DFT (LDA) predicts that CrPt4Au3 (space group I4/mmm) has a DOS within ~0.2 eV of E_F of 0.819 states/eV per atom, a spin polarization near the Fermi level of 27.83 % and a maximum atom-resolved spin moment of 2.490 μB.

DFT-PBEsol predicts that MnFe2PtNi2 (space group P2/m) has a DOS within ~0.2 eV of E_F of 0.791 states/eV per atom, a spin polarization near the Fermi level of -20.58 % and a maximum atom-resolved spin moment of 2.885 μB.

mBEEF predicts that Ta2CoB2 (space group Immm) (on the lattice of Mo2CoB2) has a DOS within ~0.2 eV of E_F of 0.509 states/eV per atom.

DFT (r2SCAN) predicts that hexagonal PbPtU (space group P-62m) has a DOS within ~0.2 eV of E_F of 0.750 states/eV per atom, a spin polarization near the Fermi level of 60.42 % and a maximum atom-resolved spin moment of 2.623 μB.

DFT (r2SCAN) predicts that Mo3Cr3Ge2 (space group R32) has a DOS within ~0.2 eV of E_F of 0.649 states/eV per atom.

AM05 predicts that hexagonal GaIn2Mg3Ba3 (space group P-62m) (+2% biaxial strain parallel to (11-20)) has a DOS within ~0.2 eV of E_F of 0.927 states/eV per atom.

WC gives trigonal Sn2Au2Co (space group P3m1) a DOS within ~0.2 eV of E_F of 0.467 states/eV per atom.

hybrid DFT (HSE06) gives tetragonal Ni2SrP2 (space group I4/mmm) a DOS within ~0.2 eV of E_F of 0.427 states/eV per atom.

DFT-PBEsol predicts that tetragonal MnLaNP (space group P4/nmm) (-1.5% biaxial strain parallel to (001)) has a DOS within ~0.2 eV of E_F of 0.411 states/eV per atom, a spin polarization near the Fermi level of -23.80 %, a maximum atom-resolved spin moment of 1.569 μB, a magnetocrystalline anisotropy energy (positive for an easy axis) of 0.121 meV atom⁻¹, a MAE per unit volume (positive for easy-axis anisotropy) of 1.368 MJ/m³ and an orbital part of the moment on the most strongly magnetic element of 0.015 μB.

HSEsol+SOC predicts that rhombohedral Lu2SiSe (space group R-3m) (in the unit cell of Sc2SiSe) has a DOS within ~0.2 eV of E_F of 0.193 states/eV per atom and a mean Fermi velocity ⟨v_F⟩ of 6.253 10⁵ m/s.

hybrid DFT (HSE06) gives hexagonal GaTi4SiC2 (space group P-6m2) a DOS within ~0.2 eV of E_F of 0.275 states/eV per atom.

rVV10 predicts that tetragonal FeRh2Nb (space group P4/mmm) has a DOS within ~0.2 eV of E_F of 0.985 states/eV per atom, a mean Fermi velocity ⟨v_F⟩ of 2.774 10⁵ m/s, a spin polarization near the Fermi level of -63.26 %, a maximum atom-resolved spin moment of 2.899 μB, a magnetocrystalline anisotropy energy (positive for an easy axis) of 0.035 meV atom⁻¹ and a MAE per unit volume (positive for easy-axis anisotropy) of 0.367 MJ/m³.

LDA (VWN) gives B19 PdTi (space group Pmma) (-3.6% uniaxial deformation along [100]) a DOS within ~0.2 eV of E_F of 1.217 states/eV per atom and a mean Fermi velocity ⟨v_F⟩ of 2.752 10⁵ m/s.

DFT-PBEsol gives tetragonal Co3Ir2 (space group I4/mmm) a DOS within ~0.2 eV of E_F of 1.163 states/eV per atom, a spin polarization near the Fermi level of -33.72 % and a maximum atom-resolved spin moment of 1.686 μB.

DFT-PBEsol gives orthorhombic Sn3GeO (space group Cmcm) a DOS within ~0.2 eV of E_F of 0.353 states/eV per atom.

DFT (r2SCAN) predicts that tetragonal PbSi3 (space group P-4m2) has a DOS within ~0.2 eV of E_F of 0.041 states/eV per atom, a Hill shear modulus of 44.78 GPa, a VRH Young's modulus of 110.6 GPa, a single-crystal elastic constant C11 of 137.6 GPa, a single-crystal elastic constant C12 of 24.52 GPa and a single-crystal elastic constant C13 of 46.87 GPa.

DFT (LDA) predicts that orthorhombic Re4Ti3Si (space group Pmmm) has a DOS within ~0.2 eV of E_F of 0.828 states/eV per atom.

DFT (LDA) predicts that trigonal MnN2Se2 (space group P-3m1) (+3% biaxial strain parallel to (0001)) has a DOS within ~0.2 eV of E_F of 0.204 states/eV per atom, a spin polarization near the Fermi level of -60.65 % and a maximum atom-resolved spin moment of 2.941 μB.

DFT (LDA) predicts that cubic Cu2Pd6B (space group Fm-3m) (+3% biaxial strain parallel to (001)) has a DOS within ~0.2 eV of E_F of 0.596 states/eV per atom.

DFT (LDA) predicts that monoclinic Ni3Sb4 (space group C2/m) (pressurized to 7.5 GPa) has a DOS within ~0.2 eV of E_F of 0.454 states/eV per atom.

DFT-PBEsol gives orthorhombic Co5Hf (space group Cmmm) a DOS within ~0.2 eV of E_F of 0.883 states/eV per atom, a spin polarization near the Fermi level of -44.26 %, a Hill shear modulus of 95.77 GPa, a VRH Young's modulus of 249.4 GPa, a maximum atom-resolved spin moment of 1.362 μB and a Voigt-Reuss-Hill Poisson ratio ν_VRH of 0.302.

r2SCAN+rVV10 predicts that CdSc2HfO6 (space group P-6m2) has a DOS within ~0.2 eV of E_F of 0.101 states/eV per atom.

PBEsol+SOC gives tetragonal Co4WTa5 (space group P4/mmm) (in the unit cell of Ta5WMo4) a DOS within ~0.2 eV of E_F of 0.772 states/eV per atom, a maximum atom-resolved spin moment of 1.509 μB and a magnitude of the largest atomic orbital magnetic moment of 0.131 μB.

vdW-DF-C09 gives hexagonal AlCrMo4N2 (space group P-6m2) a DOS within ~0.2 eV of E_F of 0.926 states/eV per atom.

MGGAC predicts that hexagonal InCu6Pt (space group P-6m2) has a DOS within ~0.2 eV of E_F of 0.328 states/eV per atom.

DFT (LDA) gives trigonal MoNi2S2Se4 (space group P3m1) (in the unit cell of V2MoS2Se4) a DOS within ~0.2 eV of E_F of 0.429 states/eV per atom.

r2SCAN+rVV10 predicts that hexagonal Al3CuNiPdZr3 (space group P-6) (+1.5% (11-20) biaxial strain, out-of-plane dimension fixed) has a DOS within ~0.2 eV of E_F of 0.556 states/eV per atom, a strain energy E_s of 7.378 meV atom⁻¹ and an average of the two in-plane principal stresses (tension taken as positive) of 4.508 GPa.

hybrid DFT (HSE06) predicts that La5InSe4 (space group I4/m) has a DOS within ~0.2 eV of E_F of 0.342 states/eV per atom.

MS-PBEl gives cubic CuCoIrNb (space group F-43m) a DOS within ~0.2 eV of E_F of 0.345 states/eV per atom and a mean Fermi velocity ⟨v_F⟩ of 2.894 10⁵ m/s.

r2SCAN+SOC predicts that rhombohedral W2Ti2HfN5 (space group R3m) has a DOS within ~0.2 eV of E_F of 0.467 states/eV per atom.

DFT-PBEsol gives RuAl5 (space group P4/mmm) (remark: doubtful) a DOS within ~0.2 eV of E_F of 0.310 states/eV per atom.

PBEsol+SOC gives cubic tungsten (space group Im-3m) a DOS within ~0.2 eV of E_F of 0.408 states/eV per atom and a mean Fermi velocity ⟨v_F⟩ of 7.949 10⁵ m/s.